Formula & Space group & System & Theory & Remark & Result \\
\hline
platinum silicide (PtSi) & Pnma, No. 62 & structure type MnP, b < a < c, shear plane (010), shear direction [001], all other σ$_{ij}$ = 0 & DFT-r2SCAN & in r2SCAN the structure is unstable, or nearly so, even before it's strained & shear-induced dilatation at 1.4% shear strain 0.0 %; shear-induced dilatation at 3.5% shear strain 0.0 %; shear-induced dilatation at 7% shear strain 0.2 %; shear-induced dilatation at 10.5% shear strain 0.4 %; shear-induced dilatation at 14% shear strain 0.9 %; shear-induced dilatation at 17.5% shear strain 1.6 % \\
boron nitride (BN) & P6$_{3}$mc, No. 186 & wurtzite phase, under pure shear stress on the (0001) plane in the [1$\bar{1}$00] direction & DFT-r2SCAN & past the first instability in r2SCAN & shear-induced dilatation at 28% shear strain 1.6 %; shear-induced dilatation at 31.5% shear strain 2.3 %; shear-induced dilatation at 32.4% shear strain 2.5 % \\
tungsten carbide (WC) & P$\bar{6}$m2, No. 187 & WC-type, (0001)[1$\bar{1}$00] shear under a constant hydrostatic pressure of 8 GPa, other stress components relaxed, stress and strain relative to the hydrostatic state & DFT-r2SCAN & - & shear-induced dilatation at 15.7% shear strain 1.7 %; shear-induced dilatation at 17.5% shear strain 2.1 %; shear-induced dilatation at 21% shear strain 3.0 % \\
zinc telluride (ZnTe) & F$\bar{4}$3m, No. 216 & [110] tensile deformation with full transverse and shear relaxation & DFT-r2SCAN & - & volume strain ε$_{V}$ in tension at ε = 15% 5.1 %; volume strain ε$_{V}$ in tension at ε = 17.5% 5.5 %; volume strain ε$_{V}$ in tension at ε = 20% 5.9 %; volume strain ε$_{V}$ in tension at ε = 22.5% 5.9 %; volume strain ε$_{V}$ in tension at ε = 25% 6.1 %; volume strain ε$_{V}$ in tension at ε = 27.5% 6.1 % \\